DFT results

Q: What does r2SCAN+rVV10 shifted to the HSE06 gap give for HgSrCl6 [P-1, #2]?
A: The theoretical offset of the absorption onset above the band gap is 0.07 eV, the photon energy at which the direct absorption coefficient reaches 10 μm⁻¹ is 3.32 eV, the coefficient of direct absorption for 589 nm light is 0.00 per μm and the ideal solar conversion efficiency of a 0.5 micron thick PV cell without phonon-assisted absorption is 2.6 %.